compound	space group	case	functional	remark	result
Nb2Mo3O14	P21/m	-	r²SCAN+U	without LO-TO splitting	ω_max(Γ) 1036 cm^-1
Na3As	Fm-3m	temperature: 600, bands: hse06, doping: 21	Boltzmann transport at a constant relaxation time (r²SCAN's bands fitted to HSE06's, with spin-orbit coupling)	-	doping-optimized n-type power factor at 600 K for a 10 fs scattering time 3.0 μW/(cm K²); doping-optimised n-type power factor along the most favourable axis at 600 K for a 10 fs scattering time 3.0 μW/(cm K²); n-type PF_best/PF_worst at 600 K and the optimal doping for the best axis 1.0; thermopower at 600 K for hole doping of 10²¹ cm⁻³ within the constant scattering time approximation 156 uV/K; hole conductivity effective mass at p = 10²¹ cm⁻³ and 600 K 1.41 m_0; Fermi surface complexity factor at a hole concentration of 10²¹ cm⁻³ and 600 K 3.5